ScW₂Re₂C₄(01-14) surface (P-3m1) by r²SCAN => vacuum work function 4.07 eV
Mn₄Ir₃Ga (I-4m2) by r²SCAN => compression modulus 180 GPa
CrTiSe2 (P-3m1) by r²SCAN => heat of formation -0.96 eV per atom
MnZrSe3 (P21/m) by r²SCAN+rVV10 => maximum local moment m_max 4.30 μ_B, μ_0M_s 0.00 T, FM stabilisation energy against the most favourable competing order -188 meV per magnetic atom
NbWO4 (P2/c) by r²SCAN+U => compression modulus 211 GPa
LiBC (P-6m2) by r²SCAN => heat of formation -0.43 eV per atom
Nb₃Mn₃ZnSi₂(011) surface (Pnma) by r²SCAN => surface energy 2.14 J m⁻²
LaSc₂Ge₃ (Pnma) by r²SCAN => volume per atom 22.0 Å3/atom